With PET-MAD-S 1.6+D3(BJ) (machine-learned potential), we obtain for β-white P (under 1.5 GPa pressure) a minimum optical phonon frequency ω_min at the Γ point (imaginary modes negative) of 23.18 1/cm.
With HSE, we obtain for SnGe4Pb7 [P3m1] an E_f of 0.27 eV/atom.
With HSE06+D3, we obtain for Zr₃SeS₅ [R3] (under biaxial strain of +1% in the (0001) plane) an average volume per atom of 24.1 Å3/atom.
With r2SCAN+SOC, we obtain for NbRh2Zn [P4/mmm] a mean density of states in a window of roughly ±0.2 eV centred on EF of 0.768 states/eV per atom and a ⟨vF⟩ of 4.831 10⁵ m/s.
With r2SCAN+D4, we obtain for HgBa₂O₂Br₂ [C2/m] (under uniaxial strain of +2.4% in the [001] direction, other dimensions fixed) an E(ε) − E(0) of 2.718 meV atom⁻¹ and a uniaxial stress σ (positive in tension) of 1.338 GPa.
Calculations on CaYAsS [R3m] with PET-OMat-S (machine-learned potential) yield a C44 of 46.18 GPa, a Poisson's ratio (Hill) of 0.220, a polycrystalline P-wave velocity of 5.362 km/s, a speed of sound (shear waves, polycrystal) of 3.211 km/s and a Debye temperature from elastic constants of 364.7 K.
Calculations on SnGeSiO₆ [P312] with HSE yield an electron band mass of 0.29 m_e.
With M05, we obtain for ZrMg₂S₃O [Cm] a calculated energy band gap of 4.03 eV.